r²SCAN+rVV10 predicts that orthorhombic Rb2InP [Amm2, no. 38] has a mean Bader effective charge QB of Rb of 0.71 e, a mean Bader effective charge QB of In of -0.06 e and a mean Bader effective charge QB of P of -1.36 e.
r²SCAN+rVV10 predicts that monoclinic La6As3TeSe2 [C2/m, no. 12] has a shear modulus of 39.6 GPa, an elastic modulus of 100 GPa, a Poisson's coefficient ν of 0.26, a mass per unit volume of 6.26 g/cm3, an inverse volume compressibility of 70.5 GPa and a universal anisotropy factor AU of 1.6.